LDA+SOC gives Co substituting for W in WAl5 (P6322) (12.5% Co) a density of states within about 0.4 eV of the Fermi level of 0.235 states/eV per atom.
HSEsol predicts that a Sn-on-Te substitution in CdI2-type titanium ditelluride (1/18 substitution) has a density of states within about 0.4 eV of the Fermi level of 0.365 states/eV per atom.
HISS gives neutral antisite Au on the Mn sublattice in NbMnAu2 (P4/mmm) (32 atoms per supercell) a density of states within about 0.4 eV of the Fermi level of 0.447 states/eV per atom, a spin polarisation near the Fermi level of 1.90 %, a net spin moment of the cell of 4.572 μB and a largest spin moment on one atom of 4.543 μB.
HSE12 gives a neutral Hf vacancy (site 1 of 3) in Hf5Ti2C7 (C2/m) (42-atom cell) a density of states within about 0.4 eV of the Fermi level of 0.185 states/eV per atom.
DFT-PBEsol gives Y4CSe2 (Cmmm) a density of states within about 0.4 eV of the Fermi level of 0.585 states/eV per atom.
DFT (LDA) gives a neutral In vacancy (site 2 of 5) in Ag3In5Sn (Cm) (27-atom cell) a density of states within about 0.4 eV of the Fermi level of 0.419 states/eV per atom.
DFT (LDA) predicts that La6As2SeS3 (C2/m) has a density of states within about 0.4 eV of the Fermi level of 0.407 states/eV per atom.
HSE12 gives TaMoRh3Co3 (P-6m2) a density of states within about 0.4 eV of the Fermi level of 0.275 states/eV per atom, a spin polarisation near the Fermi level of -13.75 % and a largest spin moment on one atom of 2.033 μB.